## (100) MgAg$_2$Cu surface in I4/mmm, 4.0 Å thick film
r2SCAN results
remark: doubtful
WF: 3.9 eV

## Sc$_2$Se$_3$, two-dimensional crystal
TASK results
ionization potential (IP): 6.9 eV

## (11-20) Sr$_3$Bi$_2$ surface in P-3m1, 11.2 Å thick film
HSEsol results
ionization potential (IP): 3.5 eV

## MnCoCdSi in P4mm
MACE-MPA-0 (machine-learned potential) results
V/N: 14 Å3/atom

## MgGa$_2$O$_4$ in R3m
r2SCAN results
ε$_s$: 10
observed: MgGa2O4 (spinel, Fd-3m): static permittivity = 9.3 (maximum value among ceramics)

## Nb5Cr4Fe in P4/mmm, (110) surface, 4.3 Å film
PBEsol results
net magnetic moment μ: 0.6 μB per atom

## Ta$_3$VFe$_4$P$_4$ in Pm
PBEsol results
V/N: 12 Å3/atom

## cubic BaMoO$_3$, arsenic substitutional on oxygen (AsO), on 1 of 24 sublattice sites
r2SCAN results
near-Fermi-level density of states (DOS, window half-width ≈ 0.4 eV): 0.386 states/eV per atom